rev-vdW-DF2 predicts that RhAl(110) slab with Al/Rh termination carrying adsorbed Al(N(CH3)2)F2 has a shortest bond from adsorbate Al to surface Rh of 2.45 Å, a shortest bond from adsorbate Al to surface Al of 2.85 Å, a shortest bond from adsorbate N to surface Al of 2.03 Å, a shortest bond from adsorbate F to surface Al of 1.92 Å, a Al-N bond length within the adsorbate of 1.95 Å and a C-N bond length within the adsorbate of 1.48 Å. rev-vdW-DF2 gives AlHF adsorbed on Rh(111) (remark: a bond is so stretched that an adsorbate may be little more than its pieces) a shortest bond from adsorbate Al to surface Rh of 2.43 Å, a shortest bond from adsorbate H to surface Rh of 1.61 Å and a Al-F bond length within the adsorbate of 1.66 Å.